{"compound": "(110) tetragonal niobium phosphide surface", "space_group": "I4₁md", "system": "film thickness 5.9 Å", "method": "PET-OMat-S (machine-learned potential)", "surface energy [J/m²]": 2.12}
{"compound": "(0001) alpha-gallium oxide surface", "system": "film thickness 9.1 Å", "method": "PET-MAD-S 1.6 (machine-learned potential)", "surface energy [J/m²]": 1.21}
{"compound": "(10-10) trigonal HfTi₂N₃ surface", "space_group": "P-3m1", "system": "film thickness 5.4 Å", "method": "PBE", "surface energy [J/m²]": 2.58}
{"compound": "Sc2InN3", "space_group": "Immm", "system": "(001) surface, 4.8 Å film", "method": "PBEsol", "surface energy [J/m²]": 3.12}
{"compound": "(11-20) rhombohedral MgHgSe₂ surface", "space_group": "R3m", "system": "film thickness 10.7 Å", "method": "r2SCAN", "surface energy [J/m²]": 0.35}
{"compound": "(11-20) trigonal Hg₂ZnS₂Se surface", "space_group": "P3m1", "system": "film thickness 8.3 Å", "method": "r2SCAN+D3(BJ)-ATM", "remark": "doubtful: it includes the strain energy of another functional's geometry", "surface energy [J/m²]": 0.29}
{"compound": "(111) delta′-LiAl₃ surface", "space_group": "Pm-3m", "system": "film thickness 11.6 Å", "method": "PBE", "surface energy [J/m²]": 0.79}
{"compound": "(100) tetragonal LaSbTe surface", "space_group": "P4/nmm", "system": "film thickness 8.8 Å", "method": "PBEsol", "remark": "doubtful: it includes the strain energy of another functional's geometry", "surface energy [J/m²]": 0.83}
{"compound": "(100) orthorhombic In₂GaSb₃ surface", "space_group": "Imm2", "system": "film thickness 9.0 Å", "method": "AM05", "remark": "doubtful: it includes the strain energy of another functional's geometry", "surface energy [J/m²]": 0.42}
{"compound": "(11-20) hexagonal zinc sulfide surface", "system": "film thickness 3.8 Å", "method": "PW91+U", "remark": "doubtful: it includes the strain energy of another functional's geometry", "surface energy [J/m²]": 0.33}
{"compound": "(110) chalcopyrite cadmium tin arsenide surface", "system": "film thickness 8.7 Å", "method": "r2SCAN", "surface energy [J/m²]": 0.56}
{"compound": "SbSe3", "space_group": "P4/mmm", "system": "(100) surface, 11.6 Å film", "method": "PBEsol", "surface energy [J/m²]": 0.13}
{"compound": "(10-10) rhombohedral NiMn surface", "space_group": "R-3m", "system": "film thickness 3.5 Å", "method": "r2SCAN", "remark": "doubtful", "surface energy [J/m²]": 3.03}
{"compound": "(110) zinc blende magnesium selenide surface", "space_group": "F-43m", "system": "film thickness 10.5 Å", "method": "PBEsol", "surface energy [J/m²]": 0.51}
{"compound": "(010) orthorhombic tantalum pentoxide surface", "space_group": "Cmmm", "system": "film thickness 6.6 Å", "method": "PET-OMAD-S (machine-learned potential)", "surface energy [J/m²]": 0.78}
{"compound": "(100) tetragonal In₅As₃Sb₂ surface", "space_group": "I-4m2", "system": "film thickness 4.4 Å", "method": "MACE-MPA-0+D3(BJ) (machine-learned potential)", "surface energy [J/m²]": 0.55}